| crystal | space group | case | functional | remark | result |
|---|---|---|---|---|---|
| monoclinic ZrO2 | - | defect pair of Y on the Zr site and Sc on the Zr site, -1 charge state, S = 1/2, symmetry close to C1 | PBEsol on HSE06 geometries | this charge is never the stable one | total spin-up minus spin-down population of the O atoms 1.05 electrons; total spin-up minus spin-down population of the Sc atoms -0.01 electrons; total spin-up minus spin-down population of the Y atoms -0.01 electrons; total spin-up minus spin-down population of the Zr atoms -0.03 electrons |
| Si2N2O | Cmc21 | defect pair of F on the O site and Al on the Si site, charge -1, spin 1/2, about C1 symmetry, nucleus: O with 2 Si at 1.62 to 1.63 Å, 3.9 Å from the atom with the most spin | HSE06 | this charge is never the stable one | ¹⁷O isotropic hyperfine coupling constant -8.96 MHz; ¹⁷O dipolar hyperfine coupling T (A∥ = a_iso + 2T) -0.62 MHz; ¹⁷O quadrupole coupling constant -5.37 MHz; η 0.08; net spin within the atom's Voronoi cell 0.005 electrons; l = 0 projected spin population in the atom's PAW sphere 0.001 electrons |
| hydroxylated monoclinic HfO2(-111), with 2.3 terminal OH and 2.3 bridging OH per nm² | - | band of the rock of CH3 bonded to Si (the 3rd highest in wavenumber of 3 such; one mode per cell) at the reacting site after the step O-H* + SiMe3Cl → O-SiMe3* + HCl, 1.3 nm² cell | rev-vdW-DF2 | not checked against measurements; the product may have lower forms | surface-normal component of the infrared intensity per cell 0.0 km/mol |
| ordered AlSb0.75As0.25 | P-43m | Bi on the Al site, alloy with an ordered atomic arrangement | r2SCAN+rVV10 with HSE06 band edges | such peaks were too low in GaN | PL peak position for radiative electron capture by the +1 charge state 0.69 eV |
| rutile GeO2 | P42/mnm | Ni on the Ge site | r2SCAN with HSE06 band edges | a further charge may be stable; this method missed its lab check | most positive thermodynamically stable charge state 0.00 e; lower end of the stable charge-state range -2 e |
| non-polar orthorhombic (Pbcn) HfO2 with Sr on 3.12% of the cation sites and Ta on 6.25% of the cation sites | - | stress-free, one quasi-random Hf29Ta2SrO64 cell | HSE06 on r2SCAN+rVV10 geometries | not checked against measurements | energy difference from the polar Pca2_1 phase, E − E(Pca2_1) -9.1 meV per formula unit |
| the reaction Ru(cymene)(chd)* → Ru(chd)* + cymene* on Ru(10-15) precovered with 0.6 cymene per nm² | - | 1.69 nm² cell, chd: 1,3-cyclohexadiene, cymene: p-cymene | harmonic transition-state theory on optB88-vdW//rev-vdW-DF2 | the same calculation in rev-vdW-DF2 missed its lab check on clean surfaces' barriers; the barrier may be far too high, as the path may not begin at the reactant's lowest pose; the search may have missed a lower arrangement of the layer; may be too fast, as any rise to the separated fragments isn't counted | log10(reaction probability per collision from the gas) at 300 °C, site blocking by the layer ignored 0.0 |
| hydroxylated α-Al2O3(0001), with 15.3 bridging OH per nm² | - | band of the O-H stretch of hydrogen-bonded OH bonded to two Al (the 2nd highest in wavenumber of 4 such; one mode per cell) at the reacting site after the step O-H* + (O)2HfCl2* → (O)3HfCl* + HCl (earlier: HfCl4 binds at O-H and loses Cl as HCl, then the grafted group loses Cl as HCl to another O-H), 1.4 nm² cell | PBEsol | the product may have lower forms | ⟨d⟩ of the stretching bonds 0.978 angstrom |
| a-In-Ga-O (cation ratio In:Ga = 1:2) | - | O atom (neighbours Ga at 1.75 Å (which has 3 O), In at 2.15 Å (5 O), In at 2.26 Å (7 O); 2.79 Å from the defect) at an O vacancy (charge +2; the missing O was bonded to 2 Ga; nearest metals Ga at 2.2 Å, Ga at 2.7 Å, Ga at 2.9 Å, In at 3.4 Å and In at 3.5 Å), broadening of 1 eV, energy axis shifted so the ZnO peak matches experiment | r2SCAN with a full core hole | such values missed their lab check; a learned potential made the glass | O K-edge absorption threshold (taken at a cross-section of 0.25 Mb) 530.68 eV; absorption-weighted mean photon energy ⟨E⟩ at the O K edge from 528 to 548 eV 538.53 eV; position of the 1st of 5 absorption peaks at the O K edge 532.3 eV; O K-edge photoabsorption peak location (no. 2 of 5) 534.0 eV; energy position of peak 3 of 5 in the O K-edge absorption spectrum 537.3 eV; O K-edge XANES peak energy (peak 4 of 5) 540.1 eV |
| O vacancy with added 2 F near the interface of SiO2 on Si(001) (model 3) | - | 0.3 Å on the silicon side of interface no. 1 | r2SCAN | one site in one model; includes a wider rearrangement of the stack; not checked against measurements | reaction energy ΔE for passivation with a reservoir of F2 molecules (Fermi level in the middle of the silicon band gap, negative when exothermic) -8.37 eV; passivation reaction energy (negative if exothermic) from 2 HF, releasing H2 (Fermi level at mid-gap of Si) -2.73 eV |
| hydroxylated anatase TiO2(001) slab with 4.7 terminally bound OH per nm² of surface | - | surface Ti atom (bonded to 5 O, and to O of the adsorbate; 1.6 Å below the adsorbate-free surface's top heavy atom) beside intact adsorbed MeCHO, coverage = 0.78/nm2 | r2SCAN on r2SCAN+rVV10 geometries | the real surface's full reconstruction is left out; at best metastable, as a reacted form is lower | ground-state QTAIM charge of Ti 2.32 e; final-state Bader charge of Ti, including the core-hole charge 2.12 e |
| surface reaction Rh(CH2CHCH2)3_ads → Rh(CH2CHCH2)2(CH2CHCH)_ads + H_ads on Rh(111) with 12.7 × 10¹⁴ cm⁻² of preadsorbed H | - | surface cell area 1.57 nm² | rev-vdW-DF2 | this method missed its lab check on clean surfaces' barriers; the clean surface was searched harder than the layer; it binds differently on the clean surface | TS energy shift, covered minus clean surface, gas-referenced 0.16 eV |
| Ni2Al3 | P-3m1 | Pt migration by the vacancy mechanism, on Al's site, paired with a vacancy of Al | optB86b-vdW on r2SCAN geometries | not checked against measurements; an upper bound; activation energies built on it missed their lab check | Em in the (001) plane 1.42 eV; upper bound on the barrier to 3D long-range migration, Em 2.20 eV; highest saddle-point energy for solute jumps, relative to the most stable solute–vacancy pair 1.27 eV |
| a-Ga-Zn-O (cation ratio Ga:Zn = 1:2) | - | Zn atom (bonded to 4 O; 3.58 Å from the defect) at an O vacancy holding one H (charge +1; as H on metal; the missing O was bonded to 1 Ga and 2 Zn; nearest metals Ga at 1.8 Å, Zn at 1.9 Å, Zn at 2.4 Å, Zn at 3.3 Å and Zn at 3.4 Å) | r2SCAN | such values missed their lab check; a learned potential made the glass | ⁶⁷Zn NQCC (C_Q) -24.1 MHz; quadrupole asymmetry parameter η 0.63 |
| a shorted capacitor of tetragonal (P4mm) BaTiO3 (001) between Pd(001) electrodes | - | 17 cation planes thick, ending in BaO, fcc Pd strained to fit the film, abrupt single-domain model | PBEsol in Quantum ESPRESSO on r2SCAN+rVV10 geometries | not checked against measurements | internal electric field along the film normal (positive along the polarization) -0.7 MV/cm |
| Si(100)-(2×1), with one H on each dimer atom | - | etch step (*Si)SiI3 → *SiI + SiI2(g) (SiI2 leaving; once the site has reacted with 2 HI), 1.18 nm² cell | r2SCAN+rVV10 | this method missed its lab check on barriers; may include the relief of strain in an etched pit | ΔE‡_rev (adsorbed products → TS) 0.42 eV |
| aqueous reaction of HF with the Si model cluster SiF3-SiF3 that cleaves its Si–Si bond | - | microsolvated by 3 extra waters, 1 mol/L etchant, associative route | ωB97M-V/C-PCM//B3LYP-D4 | this method missed its lab check; no saddle was found, so a constrained structure stands in for it | relative Gibbs energy of TS2 (Si-Si cleavage, 25 °C, separated reactants = 0) 42.8 kJ/mol |
| layered hexagonal AlN alloyed with Mg and Ti (16.7% and 16.7% of the cation sublattice, respectively), flat layers imposed | - | lattice-matched in plane to wurtzite (0001), biaxially strained by +1%, one SQS supercell (Al32Mg8Ti8N48) | r2SCAN+rVV10 | - | average Bader charge per Al atom 2.52 e; average Bader charge per Mg atom 1.70 e; average Bader charge per Ti atom 2.04 e; average Bader charge per N atom -2.31 e |
| p(2×2) asymmetric-dimer reconstruction of clean Ge(100) | - | P atom (in Cl2P; bonded to 2 Cl, and to Ge of the surface) of reacted PCl3 (split into Cl2P (on Ge) and Cl (on Ge)), coverage = 0.78/nm2 | r2SCAN on r2SCAN+rVV10 geometries | other products may be lower | ground-state QTAIM charge of P 0.87 e |
| a-Ga-Zn-O (cation ratio Ga:Zn = 5:1) | - | O atom (bonded to 2 Ga and 1 Zn; 2.65 Å from the defect) at an O vacancy holding two H (charge +2; as one H on metal and a hydroxyl; the missing O was bonded to 2 Ga and 1 Zn; nearest metals Ga at 1.8 Å, Ga at 2.1 Å, Zn at 2.5 Å, Ga at 2.9 Å and Ga at 3.1 Å) | HSE06 on r2SCAN geometries | such values missed their lab check; a learned potential made the glass | ¹⁷O QCC (C_Q) 5.11 MHz |
| InSb (F-43m) with Be on 3.12% of the In sites (4.5×10²⁰ cm⁻³) | - | periodic array of neutral dopants, at the undoped r2SCAN+rVV10 lattice | r2SCAN | the same calculation in HSE06 missed its lab check | relative SOC shift of the hole optical mass in the pristine crystal under equivalent rigid-band hole doping 25 % |
| SiO2 (amorphous, surface OH: 4.1 nm⁻²) | - | band of the O-C stretch of CH2 bonded to C and O (mixed with the C-C stretch of CH3 bonded to C; one mode per cell) at the reacting site after the step O-H* + SiMe3(OEt) → O-SiMe2(OEt)* + CH4, cell area 1.5 nm² | PBEsol | not checked against measurements; one small patch, and a learned potential made the glass; the product may have lower forms; rough, from few k-points | IR intensity per cell summed over both in-plane directions 320 km/mol |
| amorphous In-Zn oxide (In:Zn = 1:5) | - | Zn atom (bonded to 4 O at 1.93 to 2.00 Å), defect-free, quenched sample 3 | LAK on r2SCAN geometries | such values missed their lab check; a learned potential made the glass | ⁶⁷Zn NQCC (C_Q) 10.1 MHz |
| gas-phase oxidative addition CuCp + CH3OH → CuH(CH3O)Cp | - | - | transition-state theory with Eckart tunneling on ωB97M-V//ωB97X-D3(BJ) | this method missed its lab check on rates; may be far slower at low pressure | log10 of the reaction efficiency k/k_coll at 100 °C in the high-pressure limit -17.7; log10 of the reaction efficiency k/k_coll at 200 °C in the high-pressure limit -14.9; log10 of the reaction efficiency k/k_coll at 300 °C in the high-pressure limit -13.0; log10 of the reaction efficiency k/k_coll at 400 °C in the high-pressure limit -11.7 |